| Compound | Functional | Remark | Hole barrier [eV] |
|---|---|---|---|
| crystalline IrRu gate electrode on amorphous ZrO<sub>2</sub> | r2SCAN with HSE06 band edges | a learned potential made the glass; doubtful | 3.225 |
| crystalline TiC gate electrode on amorphous ZrO<sub>2</sub>, with 2 O/nm² at the interface | r2SCAN with HSE06 band edges | a learned potential made the glass; doubtful | 4.29 |
| Co<sub>3</sub>Ru gate electrode on amorphous HfO<sub>2</sub> | r2SCAN with HSE06 band edges | a learned potential made the glass; doubtful | 3.569 |
| largely disordered CaZr gate electrode on amorphous Al<sub>2</sub>O<sub>3</sub> | r2SCAN with HSE06 band edges | a learned potential made the glass; doubtful | 5.342 |
| largely disordered TlW gate electrode on amorphous HfO<sub>2</sub>, with 2 O/nm² at the interface | r2SCAN with HSE06 band edges | a learned potential made the glass; doubtful | 3.693 |
| R-3m PtCoO<sub>2</sub>(0001)/I23 Bi<sub>12</sub>SiO<sub>20</sub>(100) interface | r2SCAN+rVV10 with HSE06 band edges | this method failed a lab check: a barrier's change between two metals on one substrate | 1.68 |
| GaN/amorphous Zr<sub>0.8</sub>Be<sub>0.2</sub>O<sub>1.8</sub> interface | r2SCAN with hybrid band edges | a learned potential made the glass | 1.048 |
| RhTi on amorphous SiO2 | r2SCAN with HSE06 band edges | a learned potential made the glass; doubtful | 5.133 |
| largely disordered TaTl gate electrode on amorphous HfO<sub>2</sub>, with 7 O/nm² at the interface | r2SCAN with HSE06 band edges | a learned potential made the glass; doubtful | 3.614 |
| largely disordered Hf<sub>3</sub>Pt gate electrode on amorphous HfO<sub>2</sub>, with 7 O/nm² at the interface | r2SCAN with HSE06 band edges | a learned potential made the glass; doubtful | 4.593 |
| crystalline TaTl on amorphous ZrO2 | r2SCAN with HSE06 band edges | a learned potential made the glass; doubtful | 3.977 |
| crystalline NbTi gate electrode on amorphous ZrO<sub>2</sub>, with 2 O/nm² at the interface | r2SCAN with HSE06 band edges | a learned potential made the glass; doubtful | 4.234 |
| Zr3Nb on amorphous SiO2 | r2SCAN with HSE06 band edges | a learned potential made the glass; doubtful | 5.62 |
| 4H-SiC/amorphous Nb<sub>0.6</sub>Zr<sub>0.4</sub>O<sub>1.67</sub>N<sub>0.42</sub> interface | r2SCAN with hybrid band edges | a learned potential made the glass | 1.326 |
| crystalline Ta<sub>3</sub>WC<sub>4</sub> gate electrode on amorphous HfSiO<sub>4</sub> | r2SCAN with HSE06 band edges | a learned potential made the glass; doubtful | 4.276 |
| Ir3Sc on amorphous HfSiO4 | r2SCAN with HSE06 band edges | a learned potential made the glass; doubtful | 4.453 |
| TiZr gate electrode on amorphous HfSiO<sub>4</sub> | r2SCAN with HSE06 band edges | a learned potential made the glass; doubtful | 4.817 |
| crystalline PtW on amorphous HfO2 | r2SCAN with HSE06 band edges | a learned potential made the glass; doubtful | 3.583 |
| W3Lu on amorphous ZrO2 | r2SCAN with HSE06 band edges | a learned potential made the glass; doubtful | 4.319 |
| largely disordered Al3Ca on amorphous HfO2 | r2SCAN with HSE06 band edges | a learned potential made the glass; doubtful | 4.528 |
| AlIr gate electrode on amorphous SiO<sub>2</sub> | r2SCAN with HSE06 band edges | a learned potential made the glass; doubtful | 5.089 |
| crystalline Mo<sub>3</sub>NbC<sub>4</sub> gate electrode on amorphous ZrO<sub>2</sub>, with 4.5 O/nm² at the interface | r2SCAN with HSE06 band edges | a learned potential made the glass; doubtful | 3.695 |
| Ga<sub>3</sub>Ir gate electrode on amorphous HfSiO<sub>4</sub> | r2SCAN with HSE06 band edges | a learned potential made the glass; doubtful | 4.519 |
| GaN/amorphous Ga<sub>0.7</sub>Zr<sub>0.3</sub>O<sub>1.65</sub> interface | r2SCAN with hybrid band edges | a learned potential made the glass | 1.24 |
| crystalline MoAlC<sub>2</sub> gate electrode on amorphous HfO<sub>2</sub>, with 2 O/nm² at the interface | r2SCAN with HSE06 band edges | a learned potential made the glass; doubtful | 4.158 |
| largely disordered Re<sub>3</sub>Ca gate electrode on amorphous Al<sub>2</sub>O<sub>3</sub>, with 4.5 O/nm² at the interface | r2SCAN with HSE06 band edges | a learned potential made the glass; doubtful | 4.917 |
| GaN/amorphous Al<sub>0.8</sub>Ge<sub>0.2</sub>O<sub>1.6</sub> interface | r2SCAN with hybrid band edges | a learned potential made the glass | 1.279 |
| largely disordered La<sub>3</sub>Ru gate electrode on amorphous ZrO<sub>2</sub>, with 2 O/nm² at the interface | r2SCAN with HSE06 band edges | a learned potential made the glass; doubtful | 4.415 |
| Hf<sub>3</sub>Sc gate electrode on amorphous Al<sub>2</sub>O<sub>3</sub> | r2SCAN with HSE06 band edges | a learned potential made the glass; doubtful | 4.68 |
| BeZn gate electrode on amorphous ZrO<sub>2</sub> | r2SCAN with HSE06 band edges | a learned potential made the glass; doubtful | 4.176 |
| GaN/amorphous Ge<sub>0.8</sub>Al<sub>0.2</sub>O<sub>1.9</sub> interface | r2SCAN with hybrid band edges | a learned potential made the glass | 2.085 |
| PtSr gate electrode on amorphous HfSiO<sub>4</sub> | r2SCAN with HSE06 band edges | a learned potential made the glass; doubtful | 5.045 |